First-principles data

Rb3KNa2Bi2 (P3m1), Se substituting for Bi (site 1 of 2), 1 in 8
functional: LDA
remark: doubtful
net μ$_{spin}$ per cell: 0.000 μB
largest local magnetic moment (spin contribution): 0.000 μB

monoclinic CoCu$_4$NiAl$_6$ (P2/m)
functional: SG4
remark: doubtful
DOS within ~0.4 eV of E$_F$: 0.283 states/eV per atom

monoclinic Ti$_4$CoAl$_3$(010) slab (Cm), d$_{slab}$ = 4.5 Å
functional: PBEsol
magnetization M: 0.0 μB/atom

Pd12AgSn3 (P4/mmm), In substituting for Sn (site 1 of 2), 1 in 6
functional: r2SCAN+SOC
DOS within ~0.4 eV of E$_F$: 0.674 states/eV per atom

orthorhombic Ca$_2$Ag$_4$Al$_5$ (Fmmm), substitutional tin impurity at the aluminum site (site 3 of 3), 1 out of 15
functional: SG4
DOS within ~0.4 eV of E$_F$: 0.330 states/eV per atom

B-Nb$_2$O$_5$, substitutional yttrium impurity at the niobium site, 12.5% Y doping
functional: r²SCAN
net μ$_{spin}$ per cell: 2 μB
largest local magnetic moment (spin contribution): 0.665 μB

tetragonal Hf$_3$Cu(110) slab (P4/mmm), d$_{slab}$ = 11.0 Å
functional: MS-PBEl
DOS within ~0.2 eV of E$_F$: 1.199 states/eV per atom

orthorhombic MgCd$_2$S$_2$Se(100) slab (Imm2), d$_{slab}$ = 8.3 Å
functional: HSE06
avg. NN distance r$_{NN}$: 2.476 angstrom
extent of the slab's atomic coordinates along the surface normal: 6.622 angstrom
minimum atomic pair distance r$_{min}$: 2.405 angstrom

tetragonal Ni$_9$Al$_3$C (P4/mmm), substitutional lead impurity at the aluminum site (site 1 of 2), 8.33% Pb doping
functional: vdW-DF-cx
remark: doubtful: the average over energy may be far from the value at the Fermi level itself, and can even change the other way
DOS within ~0.4 eV of E$_F$: 0.608 states/eV per atom

orthorhombic V$_{13}$Cr$_3$ (Amm2), neutral hydrogen interstitial, 32 atoms per supercell
functional: PBEsol
DOS within ~0.4 eV of E$_F$: 1.314 states/eV per atom

MnGaGe (P4/nmm), Ni substituting for Ge, 1 in 8
functional: r²SCAN
DOS within ~0.4 eV of E$_F$: 0.425 states/eV per atom
electron spin polarization in an energy window around E$_F$: -18.04 %
net μ$_{spin}$ per cell: 26.36 μB
largest local magnetic moment (spin contribution): 3.505 μB

Ga3TeSeS (Cm)
functional: LDA
average volume per atom: 25 Å3/atom